Relaxed structures from a DFT study of a Ga vacancy near the interface of pseudomorphic Al0.5Ga0.5N on GaN(0001)

They can include metastable forms and reference structures, such as a clean host or a free molecule. Learned potentials proposed many of the starting structures, and made any amorphous part.

A periodic cell (Al40Ga119N160, charge +3), relaxed in r2SCAN:
319
Lattice="12.7344 0 0 0 11.0283 0 0 0 25.6158" pbc="T T T"
N 0.004 1.844 0.731
N 3.178 1.825 0.673
N 6.37 1.826 0.726
N 9.552 1.839 0.681
N 1.578 4.601 0.673
N 7.972 4.601 0.678
N 11.149 4.599 0.729
N 0 7.353 0.684
N 3.173 7.364 0.727
N 6.377 7.363 0.679
N 9.557 7.355 0.726
N 1.59 10.116 0.73
N 4.772 10.112 0.685
N 7.965 10.11 0.726
N 11.143 10.11 0.68
N 4.777 4.598 0.783
Ga 1.591 0.922 1.346
Ga 4.763 0.917 1.328
Ga 7.976 0.917 1.329
Ga 11.142 0.916 1.322
Ga 3.131 3.648 1.27
Ga 0.003 3.68 1.346
Ga 6.413 3.657 1.275
Ga 9.562 3.672 1.32
Ga 1.578 6.429 1.329
Ga 7.965 6.438 1.315
Ga 11.151 6.438 1.336
Ga 4.779 6.486 1.276
Ga 3.181 9.208 1.335
Ga 6.365 9.203 1.318
Ga 9.563 9.194 1.331
Ga 12.728 9.189 1.324
N 1.601 0.934 3.311
N 4.764 0.929 3.303
N 7.963 0.922 3.299
N 11.142 0.919 3.292
N 0.017 3.681 3.311
N 3.162 3.665 3.278
N 6.39 3.668 3.303
N 9.555 3.676 3.295
N 1.593 6.423 3.303
N 7.959 6.435 3.293
N 11.148 6.435 3.301
N 4.777 6.459 3.304
N 0 9.19 3.294
N 3.184 9.198 3.304
N 6.362 9.194 3.295
N 9.555 9.19 3.297
Ga 4.766 4.592 3.45
Ga 6.365 1.817 3.895
Ga 9.559 1.837 3.914
Ga 12.732 1.84 3.918
Ga 7.981 4.606 3.898
Ga 11.157 4.598 3.913
Ga 0.002 7.355 3.923
Ga 3.16 7.365 3.897
Ga 6.385 7.364 3.898
Ga 9.562 7.356 3.913
Ga 1.583 10.122 3.914
Ga 4.771 10.117 3.919
Ga 7.967 10.107 3.899
Ga 11.146 10.111 3.918
Ga 3.18 1.855 3.976
Ga 1.605 4.591 3.977
N 3.175 1.817 5.913
N 6.363 1.816 5.875
N 9.545 1.838 5.885
N 12.717 1.837 5.885
N 1.575 4.605 5.915
N 7.959 4.607 5.876
N 11.152 4.599 5.882
N 6.378 7.346 5.877
N 9.547 7.344 5.883
N 0.003 7.356 5.889
N 3.162 7.365 5.876
N 1.572 10.123 5.882
N 4.776 10.111 5.891
N 7.968 10.097 5.871
N 11.136 10.107 5.883
Ga 1.578 0.949 6.505
Ga 4.743 0.934 6.518
Ga 7.995 0.877 6.519
Ga 11.143 0.91 6.516
Ga 0.021 3.664 6.506
Ga 9.609 3.665 6.513
Ga 1.578 6.411 6.517
Ga 7.978 6.442 6.535
Ga 11.149 6.433 6.513
Ga 3.149 9.25 6.515
Ga 6.383 9.238 6.515
Ga 9.563 9.179 6.517
Ga 12.725 9.193 6.511
Ga 6.659 3.493 6.613
Ga 4.759 6.782 6.614
N 3.296 3.745 6.953
N 3.138 3.653 8.149
N 1.566 0.913 8.474
N 4.777 0.915 8.476
N 7.948 0.918 8.472
N 11.131 0.917 8.474
N 6.37 3.664 8.471
N 9.541 3.668 8.466
N 12.714 3.661 8.474
N 1.588 6.442 8.476
N 4.767 6.448 8.472
N 7.955 6.43 8.48
N 11.137 6.427 8.475
N 3.176 9.188 8.474
N 6.367 9.19 8.468
N 9.544 9.188 8.474
N 12.722 9.191 8.471
Ga 3.165 1.657 9.149
Ga 9.549 1.83 9.125
Ga 12.708 1.826 9.133
Ga 8.004 4.614 9.148
Ga 11.116 4.597 9.125
Ga 1.423 4.676 9.148
Ga 4.911 4.676 9.145
Ga 6.411 7.382 9.148
Ga 9.558 7.359 9.127
Ga 12.705 7.372 9.121
Ga 1.564 10.089 9.125
Ga 4.777 10.085 9.126
Ga 7.966 10.107 9.13
Ga 11.133 10.111 9.121
Ga 6.365 1.795 9.156
Ga 3.142 7.372 9.154
N 3.179 1.848 11.042
N 1.596 4.59 11.042
N 4.76 4.589 11.032
N 6.359 1.835 11.08
N 9.545 1.838 11.067
N 12.722 1.834 11.075
N 7.952 4.595 11.071
N 11.134 4.592 11.07
N 9.542 7.348 11.072
N 3.176 7.352 11.079
N 6.362 7.351 11.071
N 12.732 7.35 11.064
N 1.585 10.108 11.07
N 4.771 10.111 11.065
N 7.949 10.106 11.073
N 11.138 10.107 11.066
Ga 1.57 0.914 11.722
Ga 4.774 0.912 11.736
Ga 7.964 0.913 11.725
Ga 11.129 0.91 11.73
Ga 3.17 3.672 11.721
Ga 6.374 3.666 11.726
Ga 9.548 3.668 11.736
Ga 12.717 3.665 11.721
Ga 1.58 6.441 11.735
Ga 4.768 6.448 11.726
Ga 7.959 6.435 11.739
Ga 11.137 6.433 11.719
Ga 3.177 9.199 11.725
Ga 6.362 9.195 11.737
Ga 9.549 9.189 11.719
Ga 12.722 9.189 11.73
N 1.622 0.939 13.653
N 4.737 0.902 13.677
N 7.984 0.937 13.66
N 11.107 0.901 13.681
N 0.03 3.696 13.652
N 3.149 3.658 13.661
N 6.39 3.696 13.652
N 9.514 3.658 13.682
N 1.557 6.411 13.676
N 4.802 6.446 13.652
N 7.923 6.415 13.683
N 11.17 6.451 13.657
N 3.211 9.207 13.659
N 6.33 9.171 13.682
N 9.577 9.208 13.658
N 12.7 9.172 13.68
Al 3.178 1.838 14.278
Ga 6.365 1.837 14.294
Al 9.547 1.837 14.28
Ga 12.73 1.838 14.291
Al 1.587 4.594 14.277
Ga 4.771 4.595 14.296
Al 7.956 4.596 14.28
Ga 11.139 4.598 14.292
Ga 3.18 7.353 14.293
Al 6.364 7.352 14.28
Ga 9.55 7.354 14.293
Al 12.728 7.352 14.277
Ga 1.588 10.109 14.292
Al 4.77 10.108 14.281
Ga 7.958 10.108 14.295
Al 11.138 10.108 14.277
N 3.147 1.822 16.16
N 9.514 1.819 16.164
N 0.027 1.856 16.235
N 6.392 1.857 16.237
N 1.558 4.575 16.16
N 4.8 4.612 16.236
N 7.921 4.575 16.163
N 11.169 4.612 16.237
N 6.329 7.332 16.163
N 12.7 7.332 16.161
N 3.21 7.369 16.236
N 9.576 7.369 16.238
N 1.619 10.128 16.236
N 4.739 10.092 16.164
N 7.984 10.126 16.239
N 11.106 10.089 16.162
Al 1.593 0.923 16.812
Ga 4.763 0.915 16.82
Al 7.96 0.922 16.813
Ga 11.131 0.913 16.816
Al 0.002 3.679 16.812
Ga 3.171 3.671 16.822
Al 6.369 3.679 16.815
Ga 9.539 3.671 16.818
Ga 1.58 6.428 16.818
Al 4.777 6.436 16.815
Ga 7.947 6.428 16.819
Al 11.144 6.436 16.811
Al 3.185 9.194 16.812
Ga 6.355 9.185 16.819
Al 9.553 9.193 16.812
Ga 12.722 9.185 16.816
N 1.625 0.941 18.7
N 7.99 0.941 18.701
N 0.034 3.697 18.699
N 6.398 3.697 18.703
N 4.808 6.453 18.703
N 11.175 6.454 18.699
N 3.216 9.21 18.7
N 9.583 9.211 18.7
N 4.741 0.902 18.771
N 11.108 0.901 18.768
N 3.15 3.659 18.773
N 9.516 3.659 18.77
N 1.558 6.415 18.77
N 7.924 6.415 18.772
N 6.332 9.171 18.771
N 12.7 9.172 18.768
Ga 0.005 1.843 19.34
Al 3.176 1.836 19.343
Ga 6.373 1.844 19.344
Al 9.544 1.836 19.34
Al 1.585 4.593 19.342
Ga 4.781 4.601 19.347
Al 7.952 4.593 19.343
Ga 11.148 4.601 19.34
Al 6.36 7.35 19.343
Ga 3.189 7.357 19.344
Ga 9.557 7.357 19.341
Al 12.727 7.351 19.339
Ga 1.597 10.114 19.34
Al 4.768 10.107 19.34
Ga 7.965 10.114 19.341
Al 11.136 10.107 19.34
N 3.147 1.82 21.236
N 9.515 1.818 21.231
N 1.557 4.575 21.235
N 7.921 4.575 21.237
N 6.329 7.332 21.237
N 12.698 7.333 21.23
N 4.738 10.09 21.232
N 11.107 10.09 21.231
N 0.029 1.857 21.299
N 6.397 1.859 21.307
N 4.805 4.615 21.311
N 11.173 4.615 21.3
N 3.215 7.371 21.306
N 9.581 7.371 21.301
N 1.621 10.128 21.3
N 7.989 10.128 21.302
Al 1.592 0.922 21.864
Ga 4.765 0.914 21.861
Al 7.965 0.922 21.864
Ga 11.134 0.915 21.863
Al 0.002 3.678 21.864
Ga 3.174 3.673 21.867
Al 6.37 3.68 21.872
Ga 9.544 3.671 21.862
Ga 1.58 6.431 21.861
Al 4.778 6.437 21.872
Ga 7.952 6.431 21.862
Al 11.147 6.437 21.865
Al 3.185 9.196 21.865
Ga 6.358 9.189 21.862
Al 9.555 9.194 21.864
Ga 12.724 9.187 21.863
N 1.624 0.941 23.762
N 4.741 0.899 23.826
N 7.997 0.941 23.764
N 11.11 0.901 23.828
N 0.034 3.697 23.762
N 3.151 3.659 23.842
N 6.401 3.699 23.781
N 9.52 3.658 23.827
N 1.555 6.417 23.826
N 7.927 6.417 23.828
N 4.81 6.454 23.781
N 11.18 6.455 23.765
N 3.217 9.216 23.766
N 6.333 9.175 23.828
N 9.588 9.213 23.764
N 12.7 9.172 23.828
Ga 0.004 1.843 24.384
Al 3.178 1.829 24.382
Ga 6.372 1.831 24.372
Al 9.552 1.838 24.389
Al 1.58 4.599 24.382
Ga 4.778 4.599 24.385
Al 7.967 4.599 24.382
Ga 11.15 4.6 24.381
Ga 3.177 7.363 24.373
Al 6.372 7.358 24.382
Ga 9.56 7.358 24.378
Al 12.73 7.354 24.392
Ga 1.592 10.116 24.382
Al 4.772 10.109 24.391
Ga 7.967 10.113 24.378
Al 11.142 10.11 24.39

A periodic cell (Al40Ga119N160, charge +3), relaxed in r2SCAN:
319
Lattice="12.7344 0 0 0 11.0283 0 0 0 25.6158" pbc="T T T"
N 0 1.842 0.723
N 3.182 1.841 0.678
N 6.37 1.84 0.723
N 9.549 1.839 0.683
N 1.589 4.598 0.678
N 4.777 4.599 0.723
N 7.957 4.597 0.683
N 11.143 4.6 0.728
N 3.184 7.359 0.723
N 6.365 7.354 0.683
N 9.552 7.354 0.73
N 12.731 7.355 0.683
N 1.593 10.114 0.728
N 4.773 10.111 0.683
N 7.96 10.111 0.728
N 11.14 10.11 0.683
Ga 1.596 0.928 1.333
Ga 4.772 0.921 1.322
Ga 7.966 0.922 1.341
Ga 11.137 0.917 1.329
Ga 0.006 3.68 1.334
Ga 3.178 3.677 1.316
Ga 6.373 3.678 1.332
Ga 9.546 3.673 1.329
Ga 1.588 6.435 1.322
Ga 4.778 6.44 1.333
Ga 7.954 6.432 1.33
Ga 11.149 6.439 1.343
Ga 3.189 9.198 1.341
Ga 6.362 9.19 1.329
Ga 9.557 9.195 1.343
Ga 12.73 9.191 1.33
N 1.588 0.93 3.295
N 4.774 0.926 3.287
N 7.958 0.921 3.301
N 11.136 0.919 3.294
N 3.177 3.683 3.289
N 6.367 3.675 3.292
N 9.546 3.677 3.296
N 12.731 3.678 3.293
N 1.59 6.442 3.286
N 4.769 6.443 3.292
N 7.951 6.435 3.297
N 11.143 6.438 3.305
N 3.182 9.202 3.303
N 6.36 9.194 3.296
N 9.549 9.193 3.303
N 12.731 9.195 3.297
Ga 6.366 1.839 3.928
Ga 9.547 1.84 3.933
Ga 12.725 1.842 3.927
Ga 3.182 1.853 3.94
Ga 1.591 4.601 3.939
Ga 4.768 4.597 3.93
Ga 7.952 4.597 3.929
Ga 11.139 4.598 3.928
Ga 0 7.356 3.932
Ga 3.177 7.361 3.926
Ga 6.36 7.353 3.93
Ga 9.545 7.353 3.928
Ga 1.588 10.12 3.93
Ga 4.771 10.12 3.932
Ga 7.954 10.108 3.929
Ga 11.137 10.111 3.933
N 3.189 1.674 5.838
N 1.435 4.692 5.835
N 4.931 4.686 5.824
N 6.376 1.835 5.888
N 9.549 1.834 5.89
N 12.726 1.838 5.888
N 7.967 4.596 5.886
N 11.127 4.597 5.887
N 3.182 7.369 5.887
N 6.368 7.365 5.887
N 9.548 7.351 5.887
N 12.729 7.365 5.889
N 1.584 10.11 5.888
N 4.781 10.112 5.89
N 7.96 10.107 5.887
N 11.137 10.108 5.889
Ga 1.583 0.94 6.543
Ga 4.789 0.939 6.545
Ga 7.964 0.914 6.534
Ga 11.14 0.917 6.533
Ga 0.008 3.665 6.542
Ga 6.359 3.659 6.541
Ga 9.552 3.66 6.54
Ga 1.607 6.443 6.542
Ga 4.756 6.439 6.54
Ga 7.958 6.433 6.531
Ga 11.144 6.434 6.532
Ga 3.183 9.205 6.532
Ga 6.375 9.2 6.541
Ga 9.55 9.189 6.533
Ga 12.729 9.203 6.54
N 1.581 0.914 8.488
N 4.78 0.915 8.488
N 7.957 0.918 8.485
N 11.139 0.919 8.482
N 6.371 3.673 8.486
N 9.547 3.672 8.483
N 12.721 3.673 8.487
N 1.587 6.445 8.486
N 4.773 6.442 8.485
N 7.956 6.432 8.479
N 11.139 6.433 8.482
N 3.181 9.194 8.484
N 6.368 9.192 8.483
N 9.547 9.19 8.483
N 12.728 9.194 8.483
N 3.175 3.673 8.681
Ga 3.18 1.823 9.108
Ga 6.368 1.835 9.133
Ga 9.548 1.836 9.129
Ga 12.725 1.836 9.131
Ga 1.573 4.604 9.101
Ga 4.782 4.601 9.103
Ga 7.961 4.597 9.126
Ga 11.131 4.597 9.128
Ga 3.179 7.357 9.13
Ga 6.37 7.355 9.125
Ga 9.546 7.352 9.127
Ga 12.725 7.357 9.126
Ga 1.585 10.104 9.13
Ga 4.776 10.105 9.129
Ga 7.958 10.109 9.131
Ga 11.136 10.111 9.128
N 3.184 1.83 11.084
N 6.366 1.836 11.082
N 9.551 1.839 11.075
N 12.728 1.835 11.081
N 1.585 4.599 11.079
N 4.778 4.597 11.082
N 7.961 4.596 11.072
N 11.136 4.594 11.078
N 3.18 7.353 11.079
N 6.369 7.354 11.072
N 9.546 7.35 11.077
N 12.732 7.354 11.073
N 1.586 10.105 11.079
N 4.777 10.107 11.075
N 7.956 10.107 11.08
N 11.141 10.11 11.074
Ga 1.584 0.913 11.714
Ga 4.779 0.912 11.725
Ga 7.962 0.917 11.717
Ga 11.135 0.915 11.727
Ga 3.181 3.675 11.711
Ga 6.374 3.675 11.712
Ga 9.547 3.673 11.725
Ga 12.725 3.673 11.712
Ga 1.586 6.441 11.722
Ga 4.777 6.442 11.711
Ga 7.957 6.432 11.725
Ga 11.14 6.434 11.714
Ga 3.183 9.194 11.716
Ga 6.367 9.188 11.726
Ga 9.55 9.189 11.716
Ga 12.727 9.189 11.726
N 1.622 0.936 13.661
N 4.744 0.9 13.684
N 7.989 0.936 13.663
N 11.111 0.9 13.685
N 0.03 3.694 13.66
N 3.152 3.658 13.677
N 6.396 3.694 13.661
N 9.519 3.657 13.684
N 1.56 6.415 13.682
N 4.806 6.45 13.659
N 7.927 6.415 13.683
N 11.172 6.451 13.661
N 3.214 9.207 13.662
N 6.336 9.171 13.684
N 9.581 9.208 13.662
N 12.702 9.172 13.684
Al 3.184 1.838 14.267
Ga 6.369 1.837 14.284
Al 9.55 1.838 14.272
Ga 12.732 1.837 14.282
Al 1.591 4.595 14.267
Ga 4.775 4.595 14.282
Al 7.96 4.596 14.27
Ga 11.14 4.597 14.283
Ga 3.184 7.352 14.282
Al 6.369 7.352 14.27
Ga 9.55 7.353 14.284
Al 12.731 7.352 14.27
Ga 1.591 10.106 14.284
Al 4.776 10.106 14.271
Ga 7.96 10.108 14.285
Al 11.141 10.108 14.272
N 3.151 1.819 16.161
N 9.518 1.818 16.165
N 0.03 1.855 16.237
N 6.396 1.855 16.238
N 1.559 4.575 16.161
N 4.804 4.611 16.236
N 7.926 4.575 16.163
N 11.172 4.611 16.238
N 6.334 7.332 16.163
N 12.702 7.332 16.163
N 3.213 7.368 16.237
N 9.58 7.368 16.239
N 1.621 10.126 16.238
N 4.742 10.09 16.163
N 7.988 10.125 16.239
N 11.11 10.089 16.165
Al 1.596 0.921 16.803
Ga 4.767 0.914 16.809
Al 7.963 0.92 16.805
Ga 11.133 0.913 16.809
Al 0.004 3.678 16.803
Ga 3.175 3.671 16.809
Al 6.371 3.678 16.804
Ga 9.542 3.67 16.809
Ga 1.583 6.427 16.809
Al 4.78 6.435 16.804
Ga 7.95 6.428 16.809
Al 11.146 6.435 16.804
Al 3.188 9.193 16.803
Ga 6.359 9.185 16.809
Al 9.554 9.191 16.806
Ga 12.726 9.185 16.809
N 1.626 0.939 18.698
N 7.993 0.938 18.7
N 0.035 3.695 18.698
N 6.402 3.695 18.699
N 4.81 6.452 18.699
N 11.177 6.452 18.7
N 3.218 9.209 18.698
N 9.585 9.209 18.701
N 4.744 0.9 18.768
N 11.112 0.9 18.769
N 3.152 3.657 18.768
N 9.519 3.657 18.768
N 1.56 6.414 18.768
N 7.927 6.414 18.769
N 6.335 9.171 18.768
N 12.703 9.171 18.768
Ga 0.008 1.841 19.334
Al 3.18 1.834 19.333
Ga 6.375 1.841 19.335
Al 9.547 1.834 19.334
Al 1.588 4.592 19.333
Ga 4.783 4.598 19.334
Al 7.955 4.592 19.334
Ga 11.15 4.598 19.334
Al 6.363 7.348 19.334
Al 12.73 7.348 19.334
Ga 3.191 7.355 19.334
Ga 9.558 7.355 19.335
Ga 1.599 10.112 19.334
Al 4.772 10.105 19.333
Ga 7.966 10.112 19.335
Al 11.139 10.105 19.334
N 3.149 1.818 21.23
N 9.516 1.818 21.231
N 1.557 4.575 21.23
N 7.925 4.575 21.231
N 6.333 7.332 21.231
N 12.699 7.332 21.231
N 4.741 10.088 21.23
N 11.108 10.089 21.232
N 0.031 1.856 21.3
N 6.399 1.855 21.3
N 4.807 4.613 21.299
N 11.174 4.613 21.3
N 3.215 7.37 21.299
N 9.582 7.369 21.301
N 1.623 10.127 21.299
N 7.99 10.126 21.3
Al 1.596 0.921 21.86
Ga 4.768 0.914 21.858
Al 7.963 0.92 21.861
Ga 11.135 0.914 21.859
Al 0.004 3.678 21.86
Ga 3.176 3.671 21.857
Al 6.372 3.677 21.861
Ga 9.543 3.671 21.86
Ga 1.584 6.428 21.858
Al 4.779 6.435 21.86
Ga 7.951 6.428 21.86
Al 11.147 6.435 21.862
Al 3.188 9.192 21.86
Ga 6.359 9.185 21.86
Al 9.555 9.191 21.862
Ga 12.727 9.185 21.86
N 1.627 0.941 23.762
N 4.741 0.9 23.825
N 7.995 0.939 23.764
N 11.108 0.9 23.827
N 0.034 3.698 23.763
N 3.149 3.658 23.823
N 6.403 3.697 23.763
N 9.517 3.657 23.827
N 1.557 6.416 23.825
N 7.925 6.414 23.828
N 4.81 6.455 23.763
N 11.177 6.454 23.765
N 3.218 9.213 23.763
N 6.333 9.171 23.827
N 9.585 9.21 23.765
N 12.701 9.172 23.827
Ga 0.004 1.841 24.376
Al 3.182 1.839 24.384
Ga 6.372 1.84 24.377
Al 9.548 1.836 24.391
Al 1.589 4.595 24.384
Ga 4.779 4.598 24.374
Al 7.956 4.594 24.389
Ga 11.147 4.598 24.38
Ga 3.187 7.356 24.376
Al 6.364 7.351 24.388
Ga 9.555 7.354 24.382
Al 12.732 7.352 24.389
Ga 1.596 10.114 24.379
Al 4.773 10.109 24.389
Ga 7.963 10.111 24.382
Al 11.14 10.108 24.391

A periodic cell (Al40Ga119N160, charge +4, net moment 1 μB), relaxed in r2SCAN:
319
Lattice="12.7344 0 0 0 11.0283 0 0 0 25.6158" pbc="T T T"
N 3.183 1.845 0.686
N 6.371 1.839 0.734
N 0.011 1.853 0.737
N 9.555 1.853 0.682
N 1.575 4.62 0.677
N 7.97 4.614 0.677
N 11.143 4.617 0.722
N 3.175 7.387 0.72
N 6.378 7.38 0.677
N 9.556 7.37 0.723
N 12.728 7.377 0.678
N 1.592 10.141 0.741
N 4.774 10.133 0.694
N 7.968 10.125 0.726
N 11.143 10.127 0.682
N 4.778 4.616 0.792
Ga 3.136 3.674 1.25
Ga 4.766 0.934 1.327
Ga 7.98 0.929 1.323
Ga 11.142 0.93 1.317
Ga 6.415 3.671 1.27
Ga 9.558 3.686 1.31
Ga 12.724 3.692 1.318
Ga 1.575 6.462 1.297
Ga 4.78 6.507 1.264
Ga 7.965 6.452 1.306
Ga 11.149 6.456 1.324
Ga 3.182 9.226 1.327
Ga 6.37 9.218 1.31
Ga 9.563 9.207 1.325
Ga 12.728 9.211 1.318
Ga 1.599 0.944 1.352
N 7.97 0.934 3.298
N 11.153 0.937 3.295
N 4.76 0.957 3.336
N 3.16 3.708 3.295
N 6.386 3.681 3.306
N 9.549 3.691 3.29
N 12.731 3.693 3.289
N 7.958 6.449 3.288
N 1.587 6.468 3.273
N 4.776 6.487 3.297
N 11.149 6.455 3.296
N 0.009 9.224 3.297
N 3.184 9.222 3.304
N 6.364 9.215 3.293
N 9.56 9.205 3.295
N 1.633 0.975 3.359
Ga 4.779 4.626 3.445
Ga 6.384 1.832 3.896
Ga 0 1.861 3.917
Ga 9.564 1.852 3.908
Ga 1.569 4.638 3.867
Ga 7.978 4.621 3.893
Ga 11.142 4.617 3.898
Ga 3.161 7.388 3.882
Ga 6.388 7.382 3.889
Ga 9.559 7.37 3.907
Ga 12.729 7.387 3.907
Ga 1.593 10.145 3.917
Ga 4.774 10.127 3.907
Ga 7.973 10.119 3.897
Ga 11.145 10.129 3.915
Ga 3.206 1.914 3.954
N 1.383 4.73 5.797
N 6.385 1.805 5.873
N 9.559 1.846 5.88
N 0.007 1.851 5.893
N 7.951 4.607 5.869
N 11.136 4.613 5.873
N 9.544 7.349 5.877
N 3.16 7.38 5.864
N 6.375 7.35 5.866
N 12.729 7.388 5.88
N 4.77 10.114 5.884
N 7.973 10.097 5.869
N 11.141 10.12 5.882
N 1.6 10.17 5.892
N 3.228 2.033 6.1
Ga 8.022 0.872 6.524
Ga 11.143 0.916 6.525
Ga 9.591 3.672 6.517
Ga 12.696 3.663 6.522
Ga 7.976 6.44 6.533
Ga 11.141 6.449 6.513
Ga 1.572 6.486 6.525
Ga 6.4 9.222 6.522
Ga 9.567 9.18 6.52
Ga 12.727 9.221 6.519
Ga 3.153 9.25 6.535
Ga 1.541 0.941 6.594
Ga 4.869 0.857 6.58
Ga 6.656 3.492 6.62
Ga 4.76 6.783 6.608
N 3.6 3.209 6.744
N 3.442 3.331 8.008
N 4.757 6.41 8.449
N 1.55 0.87 8.514
N 4.806 0.851 8.491
N 7.959 0.897 8.471
N 11.135 0.912 8.475
N 6.391 3.642 8.473
N 12.716 3.646 8.471
N 9.539 3.657 8.464
N 1.589 6.431 8.466
N 7.959 6.414 8.472
N 11.137 6.417 8.471
N 3.176 9.164 8.48
N 6.37 9.155 8.465
N 9.548 9.177 8.472
N 12.722 9.182 8.469
Ga 4.815 4.58 9.041
Ga 3.17 1.665 9.126
Ga 9.549 1.819 9.135
Ga 11.091 4.591 9.136
Ga 6.402 7.338 9.146
Ga 9.55 7.349 9.131
Ga 12.687 7.377 9.133
Ga 4.786 10.041 9.15
Ga 7.965 10.085 9.136
Ga 11.129 10.104 9.13
Ga 6.382 1.78 9.167
Ga 12.705 1.808 9.163
Ga 7.989 4.6 9.152
Ga 1.327 4.723 9.202
Ga 3.156 7.346 9.161
Ga 1.566 10.059 9.156
N 3.177 1.826 11.03
N 4.74 4.561 10.972
N 6.359 1.817 11.081
N 9.543 1.825 11.069
N 12.719 1.821 11.089
N 1.583 4.58 11.053
N 7.949 4.582 11.071
N 11.13 4.579 11.071
N 3.174 7.333 11.077
N 6.357 7.329 11.065
N 9.54 7.335 11.071
N 12.73 7.337 11.065
N 1.584 10.086 11.086
N 4.77 10.088 11.074
N 7.946 10.089 11.073
N 11.137 10.096 11.069
Ga 1.578 0.9 11.727
Ga 4.769 0.896 11.736
Ga 7.96 0.898 11.733
Ga 11.124 0.897 11.744
Ga 3.177 3.65 11.712
Ga 12.704 3.647 11.744
Ga 6.354 3.66 11.706
Ga 9.537 3.654 11.743
Ga 4.766 6.407 11.707
Ga 7.955 6.42 11.742
Ga 11.131 6.422 11.729
Ga 3.179 9.178 11.739
Ga 6.362 9.171 11.744
Ga 9.545 9.176 11.726
Ga 12.718 9.178 11.745
Ga 1.58 6.439 11.753
N 6.382 3.688 13.638
N 4.799 6.43 13.638
N 1.619 0.928 13.655
N 4.733 0.891 13.675
N 7.982 0.927 13.663
N 11.103 0.891 13.688
N 3.144 3.648 13.652
N 9.51 3.648 13.684
N 0.024 3.687 13.663
N 1.553 6.403 13.682
N 7.92 6.405 13.682
N 11.167 6.442 13.661
N 3.209 9.194 13.666
N 6.328 9.159 13.684
N 9.574 9.199 13.66
N 12.696 9.161 13.687
Al 3.176 1.829 14.279
Ga 6.36 1.831 14.291
Al 9.543 1.828 14.287
Ga 12.728 1.826 14.3
Al 1.586 4.584 14.282
Ga 4.767 4.584 14.294
Al 7.947 4.586 14.278
Ga 11.132 4.59 14.302
Ga 3.183 7.34 14.298
Al 6.358 7.339 14.279
Ga 9.544 7.346 14.299
Al 12.724 7.344 14.288
Ga 1.586 10.099 14.3
Al 4.769 10.098 14.285
Ga 7.954 10.099 14.3
Al 11.133 10.099 14.286
N 3.145 1.818 16.161
N 9.511 1.815 16.169
N 0.025 1.851 16.241
N 6.389 1.853 16.235
N 1.556 4.57 16.163
N 4.796 4.606 16.235
N 7.916 4.57 16.161
N 11.166 4.607 16.243
N 6.324 7.326 16.162
N 12.697 7.327 16.168
N 3.209 7.363 16.239
N 9.573 7.364 16.242
N 1.616 10.123 16.241
N 4.737 10.088 16.166
N 7.981 10.121 16.243
N 11.103 10.085 16.168
Al 1.592 0.919 16.817
Ga 4.761 0.912 16.821
Al 7.956 0.918 16.815
Ga 11.128 0.91 16.822
Al 0 3.675 16.817
Ga 3.169 3.667 16.825
Al 6.365 3.675 16.816
Ga 9.534 3.667 16.821
Ga 1.578 6.423 16.823
Al 4.774 6.43 16.818
Ga 7.942 6.423 16.82
Al 11.141 6.433 16.818
Al 3.183 9.189 16.816
Ga 6.352 9.18 16.821
Al 9.549 9.189 16.817
Ga 12.72 9.182 16.822
N 1.624 0.942 18.704
N 7.987 0.941 18.704
N 0.032 3.698 18.704
N 6.396 3.698 18.705
N 4.805 6.453 18.707
N 11.173 6.455 18.705
N 3.214 9.21 18.704
N 9.581 9.212 18.705
N 4.739 0.903 18.774
N 11.107 0.903 18.773
N 3.148 3.66 18.776
N 9.513 3.66 18.774
N 1.557 6.416 18.775
N 7.921 6.415 18.774
N 6.33 9.172 18.774
N 12.699 9.174 18.773
Ga 0.004 1.844 19.342
Al 3.175 1.838 19.345
Ga 6.37 1.845 19.345
Al 9.542 1.837 19.341
Al 1.583 4.594 19.345
Ga 4.779 4.601 19.348
Al 7.949 4.594 19.344
Ga 11.146 4.602 19.341
Ga 3.188 7.359 19.346
Al 6.358 7.351 19.344
Ga 9.554 7.359 19.341
Al 12.726 7.353 19.341
Ga 1.596 10.116 19.342
Al 4.767 10.109 19.341
Ga 7.962 10.116 19.342
Al 11.134 10.109 19.341
N 3.147 1.827 21.241
N 9.514 1.824 21.235
N 1.556 4.581 21.241
N 7.919 4.581 21.24
N 6.328 7.339 21.24
N 12.697 7.341 21.235
N 4.737 10.097 21.235
N 11.106 10.097 21.235
N 0.029 1.863 21.305
N 6.396 1.865 21.311
N 4.804 4.62 21.316
N 11.171 4.62 21.304
N 3.213 7.379 21.312
N 9.579 7.378 21.304
N 1.621 10.136 21.305
N 7.987 10.135 21.305
Al 1.592 0.929 21.864
Ga 4.765 0.921 21.86
Al 7.963 0.929 21.863
Ga 11.133 0.921 21.861
Al 0 3.684 21.863
Ga 3.173 3.679 21.866
Al 6.369 3.686 21.871
Ga 9.542 3.677 21.858
Ga 1.578 6.438 21.858
Al 4.777 6.444 21.869
Ga 7.95 6.437 21.858
Al 11.144 6.444 21.861
Al 3.185 9.205 21.865
Ga 6.356 9.196 21.86
Al 9.554 9.201 21.862
Ga 12.724 9.195 21.861
N 4.74 0.911 23.833
N 11.11 0.913 23.831
N 1.627 0.954 23.767
N 7.996 0.952 23.768
N 0.033 3.706 23.767
N 6.399 3.708 23.785
N 9.517 3.668 23.827
N 1.554 6.43 23.829
N 7.926 6.427 23.828
N 4.81 6.465 23.783
N 11.178 6.467 23.763
N 3.217 9.231 23.771
N 6.332 9.187 23.831
N 9.588 9.224 23.765
N 12.702 9.188 23.831
N 3.15 3.671 23.85
Al 3.179 1.841 24.381
Ga 6.372 1.841 24.369
Al 9.552 1.85 24.384
Ga 0.005 1.851 24.378
Al 1.578 4.612 24.375
Ga 4.779 4.611 24.377
Al 7.966 4.61 24.376
Ga 11.145 4.613 24.369
Ga 3.178 7.377 24.361
Al 6.374 7.371 24.375
Ga 9.559 7.37 24.371
Al 12.727 7.37 24.382
Ga 1.592 10.131 24.381
Al 4.773 10.123 24.389
Ga 7.968 10.123 24.372
Al 11.141 10.123 24.386
